## CH2NH2* → CH2* + NH2* on Mo(111)
RPBE//rev-vdW-DF2 results
activation energy from the adsorbed reactant: 0.79 eV

## reaction Ru(tmm)(CO)3* → Ru(CO)3* + tmm* on Ru(0001) precovered with 3.8 NH per nm², 1.59 nm² cell, tmm: trimethylenemethane
r2SCAN+rVV10//rev-vdW-DF2 results
remark: the same calculation in rev-vdW-DF2 missed its lab check on clean surfaces' barriers; an adsorbed state may be short-lived; the barrier may be too high, as the path starts above the reactants' lowest state; DFT didn't follow the whole path
activation energy from the adsorbed reactant: 0.94 eV